Calculated properties

ωB97M-V//r2SCAN+rVV10 predicts that the F$_{2}$ + chlorinated monoclinic HfO$_{2}$($\bar{1}$11) system with 2.3 terminal and 6.9 bridging Cl per nm² (coverage 0.76 per nm², reacted: split into 2 × F (on Hf), 1 F-F bond opened) (remark: not checked against measurements; other products may be lower) has a reactive adsorption energy from the gas (negative if exothermic) of -4.88 eV.

PBE0-D3(BJ)//ωB97X-D3(BJ) gives the gas-phase dissociative ionization e⁻ + AlMe2(nBu) → AlMe2⁺ + nBu + 2 e⁻ (remark: not checked against measurements) a thermodynamic threshold energy at 0 K of 9.39 eV.

PBE0-D3(BJ)//ωB97X-D3(BJ) gives gaseous FeF (name: iron monofluoride) (remark: not checked against measurements; a ground state's spin is unsure) a vertical ionization potential of 8.37 eV, an adiabatic ionisation energy of 8.26 eV, an electron affinity (vertical) of 1.28 eV and an EA (adiabatic) of 1.30 eV.

HSE06 on r2SCAN geometries predicts that an H atom (neighbours In at 1.77 Å (which has 4 O), In at 2.05 Å (5 O); nearest O at 2.62 and 2.76 Å) at interstitial H (charge -1; as H on metal; nearest metals In at 1.8 Å, In at 2.0 Å, Ga at 3.3 Å, Ga at 3.4 Å and Ga at 3.5 Å) in In-Ga-O in the amorphous phase (In:Ga at. ratio 3:1) (remark: such values missed their lab check, which had only other elements; a learned potential made the glass; usually not the lowest form at this charge; includes a lasting rearrangement of the glass) has a ²H quadrupole coupling constant C_Q of 0.056 MHz and an asymmetry parameter η of the electric field gradient tensor of 0.45.

DFT-HSE06 predicts that Al$_{\mathrm{Si}}$–C$_{\mathrm{Si}}$ in beta-Si$_{3}$N$_{4}$ (charge 0, spin 1/2, about C1 symmetry, nucleus: Si with 4 N at 1.71 to 1.75 Å, 3.32 Å from the atom with the most spin) (remark: the isotropic part lacks core polarization) has a ²⁹Si isotropic hyperfine coupling constant of 5.97 MHz and a ²⁹Si anisotropic HFCC A$_{aniso}$ (A∥ = A$_{iso}$ + 2A_aniso) of -0.64 MHz.

transition-state theory on r2SCAN+rVV10 gives a single W_ad on bare, dimerized Si(100) (buckled, p(2×2)) (remark: this method missed its lab check on barriers; it lies within the top layers, so is no ordinary adatom; assumes that the spin changes freely along the path) a rate constant k$_{hop}$(25 °C) per path, easiest direction of 4.5e-21 s⁻¹, a rate constant k$_{hop}$(100 °C) per path, easiest direction of 2.3e-14 s⁻¹, a rate constant k$_{hop}$(250 °C) per path, easiest direction of 1.1e-06 s⁻¹ and a rate constant k$_{hop}$(400 °C) per path, easiest direction of 0.019 s⁻¹.

r2SCAN+rVV10 predicts that the reaction O-SiMe2(NMe2)* + H → O-SiMe(NMe2)(CH2)* + H2 (hydrogen abstraction by a radical; following O-H* + SiMe2(NMe2)2 → O-SiMe2(NMe2)* + HNMe2; the grafted Si is bonded to one O of the surface) on silanol-terminated SiO$_{2}$(101) in the α-cristobalite structure, α$_{OH}$ = 4.9 OH/nm² (single silanols only) (1.63 nm² supercell) has a ZPE correction to the activation barrier, relative to the adsorbed state of -0.09 eV, a zero-point correction to E$_{TS}$, with the separated reactants as the zero of energy of -0.06 eV, a zero-point correction to E$_{ads}$ before reaction of 0.03 eV and a difference in zero-point energy between the separated products and the separated reactants (products minus reactants) of -0.09 eV.

DFT-r2SCAN predicts that Mo (space group Im-3m) (in compression along [111], other stresses relaxed) (remark: past the first instability in r2SCAN) has a transverse strain perpendicular to the loading direction and to [1$\bar{1}$0] at 24% compressive strain of 10.6 %, a transverse strain perpendicular to the loading direction and to [1$\bar{1}$0] at 26% compressive strain of 12.0 %, a transverse strain perpendicular to the loading direction and to [1$\bar{1}$0] at 28% compressive strain of 14.0 % and a transverse strain perpendicular to the loading direction and to [1$\bar{1}$0] at 30% compressive strain of 16.0 %.

PBEsol + Boltzmann transport with a constant mean free path predicts that La$_{3}$Pt$_{4}$Zn$_{4}$ (space group Immm) (structure optimized with r2SCAN, axes chosen so that c > b > a) (remark: not checked against measurements) has a transverse ordinary magnetoresistance Δρ/ρ$_{0}$ (three-axis mean, B × mean free path = 100 T·nm) of 3.0 %, a transverse ordinary magnetoresistance Δρ/ρ$_{0}$ (three-axis mean, B × mean free path = 1000 T·nm) of 63 %, a relative resistivity change from orbital motion in a longitudinal magnetic field, averaged over three axes at Bℓ = 100 T nm of 1.6 % and a relative resistivity change from orbital motion in a longitudinal magnetic field, averaged over three axes at Bℓ = 1000 T nm of 22 %.

harmonic transition-state theory on RPBE//rev-vdW-DF2 gives the reaction Co(tmeda)Cl2* → Co(CH3N(CH2)CH2CH2N(CH3)CH3)Cl2* + H* on Co/Si-terminated CoSi(100) (tmeda: tetramethylethylenediamine) (remark: the barrier may be far too high, as the path may not begin at the reactant's lowest pose) a log10(k$_{1}$/s⁻¹), forward step, T = 200 °C of 3.6, a log10(k$_{1}$/s⁻¹), forward step, T = 300 °C of 5.5, a log10(k$_{1}$/s⁻¹), forward step, T = 400 °C of 6.8, a base-10 logarithm of the per-site reverse rate constant in s⁻¹ at 300 °C and unit coverages of 10.7 and a log10 of the reactive sticking probability at 300 °C of -6.1.

DFT (LDA) gives anatase-phase TiO$_{2}$ in which tin replaces 1 of the titanium atoms in 8 formula units (film orientation: (101), biaxial strain: 0%, SG: P$\bar{4}$2m, axes: ideal anatase cell, T: 0 K, single domain, constant strain) (remark: the same calculation in r2SCAN+rVV10 missed its lab check; r2SCAN+rVV10 missed a lab check of how strain shifts anatase's soft mode) an out-of-plane induced polarization at 1 MV/cm (softer sense) of 3.97 μC/cm2 and an out-of-plane energy storage density at 1 MV/cm (softer polarity) of 1.97 J/cm³.

rev-vdW-DF2//r2SCAN+rVV10 gives the reaction BuPO3H2 → PC4H10O3* + H* (BuPO3H2 = butylphosphonic acid) on amorphous Ta2O5 with 4.7 OH per nm² (1.27 nm² cell) (remark: not checked against measurements; one patch of a glass that a learned potential made; the slab has a lower form) a ΔE$_{rxn}$ (separated reactants → adsorbed products, surface annealed) of -2.34 eV.

rev-vdW-DF2 on r2SCAN+rVV10 geometries gives Rh adatom on freestanding h-BN monolayer with a B vacancy, biaxially stretched by 4% (remark: not checked against measurements; leaving the opening costs more) an E$_{b}$ for penetration through the sheet, from the landing site of 1.47 eV.

HSE06 on r2SCAN geometries gives an O atom (bonded to 1 In, 1 Ga and 2 Zn; 3.08 Å from the defect) at an O vacancy holding two H (charge +2; as one H on metal and a hydroxyl; the missing O was bonded to 2 In, 1 Ga and 1 Zn; nearest metals Ga at 1.7 Å, Zn at 2.0 Å, In at 2.6 Å, In at 2.9 Å and Ga at 3.1 Å) in amorphous InGaZnO4 of low density (5.53 g/cm³) (remark: such values missed their lab check; a learned potential made the glass; the sign means little, as η is near 1) a C_Q (e²qQ/h) of ¹⁷O of 1.39 MHz.

DFT-HSE06 gives an Al atom (bonded to 4 O at 1.73 to 1.84 Å; 3.1 Å from the defect's centre; 2.9 Å into the amorphous Al2O3 from the interface) at interstitial H (charge -1; 2.2 Å into the amorphous Al2O3 from the interface) in a stack of amorphous Al2O3 on amorphous SiO2 (remark: one small model of the interface; includes a wider rearrangement of the stack) an IAO-derived net atomic charge q(Al) in the ground state of 1.40 e.

ωB97X-D3(BJ) gives gaseous Ru(Me-amd)2(CO)2⁺ (doublet, cation of: dicarbonylbis(N,N'-dimethylacetamidinato)ruthenium) a minimum center–ligand bond length r(Ru–N) of 2.012 Å, a center-to-ligand d$_{max}$(Ru–N) of 2.136 Å, a minimum center–ligand bond length r(Ru–C) of 1.891 Å, a center-to-ligand d$_{max}$(Ru–C) of 1.942 Å, an angle C-Ru-C of 92 ° and a minimum C-Ru-N angle of 90 °.

ωB97M-V/C-PCM//B3LYP-D4 gives the splitting of the Ge-H bond of the SiGe model compound Ge(SiH$_{3}$)F$_{2}$-H by the F⁻ anion in water (plus 3 explicit H2O, etchant conc. 1 M, proceeding associatively) (remark: this method missed its lab check) a ΔG(separated reactants → reactant complex) at 25 °C of 29.4 kJ mol⁻¹, a relative Gibbs energy of the intermediate adduct (25 °C, separated reactants taken as zero) of -4.7 kJ mol⁻¹, a Gibbs energy of the second transition state relative to the separated reactants (Ge-O forms, Ge-H breaks and 3 H transfers, 25 °C) of 130.3 kJ/mol and a product-complex free energy at 25 °C, referenced to the free reactants of -41.1 kJ mol⁻¹.

rev-vdW-DF2 gives decomposition of adsorbed CH$_{3}$CH(CH$_{3}$)NCH(O)CHNCH(CH$_{3}$)CH$_{3}$ to adsorbed CH$_{3}$CH(CH$_{3}$)NCHCHO and adsorbed CH$_{3}$CH(CH$_{3}$)N on the Ni(111) surface (remark: not checked against measurements) a ΔE$_{r}$ (each adsorbed species calculated separately) of -1.23 eV.

PBE0-D3(BJ) gives the gas-phase reaction Mo(CO)5(PMe3) → Mo(CO)4(PMe3) + CO a reactant Mo-C distance to the leaving group of 2.038 Å, a total bond order to the leaving ligand (Wiberg-Mayer analysis) of 0.83, a relaxed force constant of the breaking bond of 215 N/m, a QTAIM charge of the leaving ligand in the reactant of -0.28 e and an electronic dissociation energy to unrelaxed fragments of 201 kJ mol⁻¹.

ωB97X-D3(BJ) predicts that gaseous MoF2Cl⁻ (quintet, anion of: chlorodifluoromolybdenum) has an E$_{ZPE}$ of 0.106 eV.

DFT-PBEsol gives Al cluster with 3 atoms on Ag(111) (lowest-energy structure found, unreacted with the surface) (remark: the same calculation in r2SCAN+rVV10 missed its lab check) a binding energy per atom relative to isolated adatoms (positive = bound) of 0.40 eV, a ΔE for detaching one adatom to infinite separation on the surface of 0.70 eV, a formation energy per metal atom (reference: bulk metal) of 0.51 eV and a per-atom atomisation energy of the adsorbed cluster into gas-phase atoms, leaving the clean slab of 3.30 eV.

r2SCAN+rVV10 predicts that MoO2Cl2 adsorbed on a full inhibitor layer of butanethiol (bound by BuSH → C4H9* + S* + ½ H2; 2.7 per nm²), less one molecule per cell, on pristine W(110) (surface cell area 1.48 nm²) (remark: not checked against measurements) has an adsorption energy of the intact molecule, negative when bound of -4.03 eV.

DFT-PBEsol predicts that B diffusing interstitially in β-Ga$_{2}$O$_{3}$ (space group C2/m) (path: the lowest for long-range travel along one line, charge +3) (remark: not checked against measurements) has a migration energy ΔE$_{m}$ of 1.04 eV.

transition-state theory on optB88-vdW//r2SCAN+rVV10 predicts that HfCl4 adsorbed on a full inhibitor layer of bis(dimethylamino)dimethylsilane (bound by SiMe2(NMe2)2 + 2 H* → SiC4H13N* + C2H7N; 2.0 per nm²), less one molecule per cell, on amorphous WO$_{3}$ with 4.1 OH/nm² (model of the native oxide on W) (surface cell area 1.46 nm²) (remark: not checked against measurements; one patch of a glass that a learned potential made; with estimated vibrations) has an Arrhenius activation energy E$_{a}$,des for desorption of the intact molecule, T = 250 °C of 2.03 eV, a log10 of the molecular desorption rate constant in s⁻¹ at 150 °C of -6.4, a log10 of the molecular desorption rate constant in s⁻¹ at 250 °C of -1.8 and a log10 of the molecular desorption rate constant in s⁻¹ at 350 °C of 1.3.